DFT results

wolframite-type NiMoO4, nickel-site copper (Cu_Ni), 1 out of 4 | PBEsol+U (remark: not the ground state) | total magnetic moment per cell 7 Bohr magnetons | largest local spin magnetic moment μ_spin 1.678 Bohr magnetons
Ruddlesden-Popper Ba2ZrO4 (space group I4/mmm), Cs substituting for Ba, 1 in 10 | BLYP (remark: doubtful) | total magnetic moment per cell 0.989 Bohr magnetons
Mg4HfSnO8 (space group F-43m), neutral interstitial lithium (Li_i), supercell of 28 atoms | DD-r2SCANH (remark: doubtful) | total magnetic moment per cell 0.500 Bohr magnetons | largest local spin magnetic moment μ_spin 0.088 Bohr magnetons
In2Al3P2Sb3 (space group Cm), neutral vacancy on the indium sublattice (V_In) (next to 4 P), supercell of 30 atoms | DFT-r2SCAN (remark: doubtful: the moment doesn't fit the electron count, so bands are partly filled on this k-mesh) | total magnetic moment per cell 1.224 Bohr magnetons | largest local spin magnetic moment μ_spin 0.302 Bohr magnetons
Ni4ZnO8 (space group R-3m), nickel-site iridium (Ir_Ni) (site 1 of 2), 1 out of 8 | DFT-PBEsol (remark: not the ground state) | total magnetic moment per cell 2.947 Bohr magnetons | largest local spin magnetic moment μ_spin 1.396 Bohr magnetons
CuAl3P2Se2 (space group P-4m2), S substituting for P, 1 in 8 | r2SCAN+D3(BJ) (remark: doubtful) | total magnetic moment per cell 0.222 Bohr magnetons | largest local spin magnetic moment μ_spin 0.007 Bohr magnetons
ScAuO3 (space group Cmmm), neutral vacancy on the gold sublattice (V_Au) (site 2 of 2), supercell of 30 atoms | DFT-PBEsol | total magnetic moment per cell 1 Bohr magnetons | largest local spin magnetic moment μ_spin 0.464 Bohr magnetons
scheelite SrWO4 (space group I41/a), tungsten-site manganese (Mn_W), 1 out of 8 | r2SCAN+rVV10 | total magnetic moment per cell 1 Bohr magnetons | largest local spin magnetic moment μ_spin 0.797 Bohr magnetons
FeGe2 (space group I4/mcm), Cr substituting for Fe, 1 in 8 | DFT-PBEsol (remark: doubtful) | total magnetic moment per cell 7.615 Bohr magnetons
monazite-type LaAsO4, arsenic-site silicon (Si_As), 1 out of 4 | r2SCAN+D3(BJ) | total magnetic moment per cell 1 Bohr magnetons | largest local spin magnetic moment μ_spin 0.617 Bohr magnetons
β-GaSe (space group P63/mmc), W substituting for Ga, 1 in 16 | r2SCAN+D3(BJ) | total magnetic moment per cell 1 Bohr magnetons | largest local spin magnetic moment μ_spin 0.702 Bohr magnetons
Cs2Ni3S4 (space group P63/mmc), sulfur-site arsenic (As_S) (site 1 of 2), 1 out of 16 | DFT-PBEsol (remark: doubtful) | total magnetic moment per cell 0.133 Bohr magnetons | largest local spin magnetic moment μ_spin 0.031 Bohr magnetons
BaSr2CrF8 (space group P-1), neutral vacancy on the strontium sublattice (V_Sr), supercell of 36 atoms | DFT-PBEsol | total magnetic moment per cell 10 Bohr magnetons | largest local spin magnetic moment μ_spin 3.135 Bohr magnetons
TlSn2Br5 (space group Fmmm), tin-site indium (In_Sn), 1 out of 8 | DFT (LDA) (remark: doubtful: the moment doesn't fit the electron count, so bands are partly filled on this k-mesh) | total magnetic moment per cell 0.889 Bohr magnetons | largest local spin magnetic moment μ_spin 0.337 Bohr magnetons
chalcopyrite MgSiAs2 (space group I-42d), magnesium-site scandium (Sc_Mg), 1 out of 16 | r2SCAN+rVV10 (remark: doubtful: the moment doesn't fit the electron count, so bands are partly filled on this k-mesh) | total magnetic moment per cell 0.750 Bohr magnetons | largest local spin magnetic moment μ_spin 0.368 Bohr magnetons
ZnMoO4 (space group P2/c), P substituting for Zn, 1 in 4 | r2SCAN+rVV10 | total magnetic moment per cell 3 Bohr magnetons | largest local spin magnetic moment μ_spin 1.097 Bohr magnetons